formula  symmetry  theory  result
NiPtCu2  C2/m  r2SCAN  principal EFG component Vzz at the Pt site 6.03 ×10²¹ V/m²; Pt quadrupolar asymmetry parameter ηQ 0.87
PtCuAg  P3m1  r2SCAN  principal EFG component Vzz at the Pt site 4.17 ×10²¹ V/m²; Pt quadrupolar asymmetry parameter ηQ 0.00
CoPt4  I4/m  r2SCAN  principal EFG component Vzz at the Pt site -2.76 ×10²¹ V/m²; Pt quadrupolar asymmetry parameter ηQ 0.78
Ba2Sr2Pt  C2/m  r²SCAN+rVV10  principal EFG component Vzz at the Pt site -3.97 ×10²¹ V/m²; Pt quadrupolar asymmetry parameter ηQ 0.98
Ti6Fe5Pt  Cmmm  r2SCAN  principal EFG component Vzz at the Pt site 2.31 ×10²¹ V/m²; Pt quadrupolar asymmetry parameter ηQ 0.54
MnCuAu  I4mm  r2SCAN  principal EFG component Vzz at the Au site -16.3 ×10²¹ V/m²; Au quadrupolar asymmetry parameter ηQ 0.00; unsigned quadrupole coupling constant (QCC) of Au 215 MHz; Au NQR frequency ν_NQR (highest line) 108 MHz
Ba3Au2Zn2  Immm  r2SCAN  principal EFG component Vzz at the Au site 22.4 ×10²¹ V/m²; Au quadrupolar asymmetry parameter ηQ 0.22; unsigned quadrupole coupling constant (QCC) of Au 297 MHz; Au NQR frequency ν_NQR (highest line) 150 MHz
Ba2AuZn  P4/mmm  r2SCAN  principal EFG component Vzz at the Au site -9.53 ×10²¹ V/m²; Au quadrupolar asymmetry parameter ηQ 0.00
La2AuGe2  C2/m  r2SCAN  principal EFG component Vzz at the Au site 35.9 ×10²¹ V/m²; Au quadrupolar asymmetry parameter ηQ 0.09; unsigned quadrupole coupling constant (QCC) of Au 475 MHz; Au NQR frequency ν_NQR (highest line) 238 MHz
Cr4Rh5Ir4  I4/m  r2SCAN  principal EFG component Vzz at the Ir site 1.76 ×10²¹ V/m²; Ir quadrupolar asymmetry parameter ηQ 0.48
ScPd3Pt  C2/m  r2SCAN  principal EFG component Vzz at the Pt site 8.96 ×10²¹ V/m²; Pt quadrupolar asymmetry parameter ηQ 0.87
Y3Ag2Au  P4/mmm  r2SCAN  principal EFG component Vzz at the Au site -4.34 ×10²¹ V/m²; Au quadrupolar asymmetry parameter ηQ 0.00; unsigned quadrupole coupling constant (QCC) of Au 57.4 MHz; Au NQR frequency ν_NQR (highest line) 28.7 MHz
Na3Hg2  P42/mnm  r2SCAN  principal EFG component Vzz at the Hg site 7.27 ×10²¹ V/m²; Hg quadrupolar asymmetry parameter ηQ 0.81; unsigned quadrupole coupling constant (QCC) of Hg 68.1 MHz; Hg NQR frequency ν_NQR (highest line) 37.6 MHz
UNiSi  Pnma  r2SCAN  principal EFG component Vzz at the Ni site 2.04 ×10²¹ V/m²; Ni quadrupolar asymmetry parameter ηQ 0.37; unsigned quadrupole coupling constant (QCC) of Ni 7.99 MHz; Ni NQR frequency ν_NQR (highest line) 4.08 MHz; principal EFG component Vzz at the Si site 1.08 ×10²¹ V/m²; Si quadrupolar asymmetry parameter ηQ 0.46
NiPtTe3  R-3m  r²SCAN+rVV10  principal EFG component Vzz at the Pt site 9.75 ×10²¹ V/m²; Pt quadrupolar asymmetry parameter ηQ 0.00
Ba2AuAl7  P4mm  r2SCAN  principal EFG component Vzz at the Au site -6.18 ×10²¹ V/m²; Au quadrupolar asymmetry parameter ηQ 0.00; unsigned quadrupole coupling constant (QCC) of Au 81.8 MHz; Au NQR frequency ν_NQR (highest line) 40.9 MHz
PaPtCu  P63/mmc  r2SCAN  principal EFG component Vzz at the Pt site 48.4 ×10²¹ V/m²; Pt quadrupolar asymmetry parameter ηQ 0.00
Pt5SiSb  P4/mmm  r2SCAN  principal EFG component Vzz at the Si site 0.34 ×10²¹ V/m²
LaAgAu2Al2  P-3m1  r2SCAN  principal EFG component Vzz at the Ag site 1.41 ×10²¹ V/m²
Ba4Cu  I4/m  r2SCAN  principal EFG component Vzz at the Ba site -3.76 ×10²¹ V/m²; Ba quadrupolar asymmetry parameter ηQ 0.72; unsigned quadrupole coupling constant (QCC) of Ba 21.4 MHz; Ba NQR frequency ν_NQR (highest line) 11.6 MHz; principal EFG component Vzz at the Cu site -0.71 ×10²¹ V/m²; unsigned quadrupole coupling constant (QCC) of Cu 3.79 MHz
Rh4AuAl5  P4/mmm  r2SCAN  principal EFG component Vzz at the Au site 7.21 ×10²¹ V/m²; Au quadrupolar asymmetry parameter ηQ 0.00; unsigned quadrupole coupling constant (QCC) of Au 95.3 MHz; Au NQR frequency ν_NQR (highest line) 47.7 MHz
CaIr4Si3  P4/mmm  r2SCAN  principal EFG component Vzz at the Ir site 7.32 ×10²¹ V/m²; Ir quadrupolar asymmetry parameter ηQ 0.00
YPt2Ge  Cmcm  r2SCAN  principal EFG component Vzz at the Pt site 15.5 ×10²¹ V/m²; Pt quadrupolar asymmetry parameter ηQ 0.86
CaAuZnAl2  I4mm  r2SCAN  principal EFG component Vzz at the Au site -7.55 ×10²¹ V/m²; Au quadrupolar asymmetry parameter ηQ 0.00
Cs2Hg2F7  P-1  r2SCAN  principal EFG component Vzz at the Hg site -19.9 ×10²¹ V/m²; Hg quadrupolar asymmetry parameter ηQ 0.22
MgHfPt6  P4/mmm  r2SCAN  principal EFG component Vzz at the Hf site -2.13 ×10²¹ V/m²
RaHg2F8  I422  r2SCAN  principal EFG component Vzz at the Hg site 23.5 ×10²¹ V/m²; Hg quadrupolar asymmetry parameter ηQ 0.37; unsigned quadrupole coupling constant (QCC) of Hg 220 MHz; Hg NQR frequency ν_NQR (highest line) 113 MHz
Y2PdPtGa4  Amm2  r2SCAN  principal EFG component Vzz at the Pt site 12.0 ×10²¹ V/m²; Pt quadrupolar asymmetry parameter ηQ 0.47
Sc2AuZn  P4/mmm  r2SCAN  principal EFG component Vzz at the Au site -11.9 ×10²¹ V/m²; Au quadrupolar asymmetry parameter ηQ 0.00
Fe6IrGe  R-3m  r2SCAN  principal EFG component Vzz at the Ir site -3.09 ×10²¹ V/m²; Ir quadrupolar asymmetry parameter ηQ 0.00; unsigned quadrupole coupling constant (QCC) of Ir 60.9 MHz; Ir NQR frequency ν_NQR (highest line) 30.4 MHz
La2MnIr4Ga3  P-4m2  r2SCAN  principal EFG component Vzz at the La site 0.32 ×10²¹ V/m²
AgCuOsCl6  P-31c  r2SCAN  principal EFG component Vzz at the Os site 1.57 ×10²¹ V/m²; Os quadrupolar asymmetry parameter ηQ 0.00; unsigned quadrupole coupling constant (QCC) of Os 32.7 MHz; Os NQR frequency ν_NQR (highest line) 16.4 MHz